| Crystal | Symmetry | Case | Theory | Result |
|---|---|---|---|---|
| triclinic VS₂N₃Br₂ | No. 2 | neutral S monovacancy (site 1 of 2), 32-atom simulation cell | r²SCAN+D3(BJ) | net spin moment of the cell 2 μB |
| In2Si2O7 | Fd-3m | Hg substituting for In, 1 in 8 | PBEsol+D3(BJ) | net spin moment of the cell 0.994 μB; largest spin moment on one atom 0.114 μB |